Simulation summary

Sn3Rh2 (space group P63/mmc), (11-20) slab, 8.3 Å thin film by hybrid DFT (HSE06) -> work function φ 4.5 eV
Al4NiRh2Ru (space group P4mm), (110) slab, 6.3 Å thin film by r2SCAN+rVV10 -> work function φ 4.9 eV
ullmannite-type IrSbSe by hybrid DFT (HSE06) -> computed E_gap 1.9 eV
Ga2ZnPt2 (space group P-3m1) by HISS -> electronic density of states near the Fermi level (within about 0.4 eV) 0.239 states/eV per atom, G_VRH 55.68 GPa, Young's modulus E in the Hill approximation 149.5 GPa, elastic constant C11 220.8 GPa, elastic constant C12 104.3 GPa, elastic constant C13 126.0 GPa
SnPb4Se2Te3 (space group Imm2), (010) slab, 12.6 Å thin film by optB88-vdW -> ionization energy 4.5 eV
RhRuMgSi (space group F-43m) by BEEF-vdW (remark: doubtful: it includes the strain energy of another functional's geometry) -> E_f -0.6 eV atom⁻¹
InTe (space group C2/m), lead incorporated on the indium sublattice (site 2 of 3), sublattice concentration 1/18 by r2SCAN+rVV10+SOC (remark: doubtful: it includes the strain energy of another functional's geometry) -> energy of substitution 1.0 eV
Au3V (space group P4/nmm), (100) slab, 4.7 Å thin film by DFT (r2SCAN) -> mean nearest-neighbour (NN) spacing 2.619 angstrom, extent of the slab's atomic coordinates along the surface normal 3.572 angstrom, minimum interatomic distance 2.090 angstrom
MgCsBr3 (space group P63/mmc), (10-10) slab, 13.1 Å thin film by PBEsol+D3(BJ) -> computed minimum direct energy gap 4.490 eV
SnInRu2 (space group P4/mmm), neutral vacant tin site, 32-atom supercell, referenced to the pure elements by DFT (r2SCAN) (remark: doubtful) -> formation enthalpy 3.2 eV
Ga4Ru3Fe (space group P4/mmm) by DFT (r2SCAN) (remark: doubtful) -> degree of spin polarisation around E_F -21.34 %
Fe5O8 (space group C2/m) by hybrid DFT (HSE06) (remark: doubtful: it includes the strain energy of another functional's geometry) -> E_f -1.4 eV atom⁻¹
PdMoTi2 (space group P4/mmm), tungsten incorporated on the molybdenum sublattice, sublattice concentration 1/8 by hybrid DFT (HSE06) -> electronic density of states near the Fermi level (within about 0.4 eV) 0.500 states/eV per atom
Al2Ga4As5Sb (space group P1), carbon incorporated on the arsenic sublattice (site 2 of 5), sublattice concentration 1/10 by DFT (r2SCAN) -> a-axis length 3.923 angstrom, b-axis length 6.609 angstrom, unit-cell parameter c 10.60 angstrom, average distance from the impurity site to the 4 nearest atoms 2.042 angstrom, per-atom volume change ΔV/V_0 -5.328 %
SnGa3Cu4La2 (space group C222), gold incorporated on the gallium sublattice (5-fold site), sublattice concentration 1/9 by PET-OMAD-S (machine-learned potential) -> energy of substitution 0.1 eV
LaMg8 (space group I4/mmm), (110) slab, 6.8 Å thin film by optB88-vdW -> work function φ 3.5 eV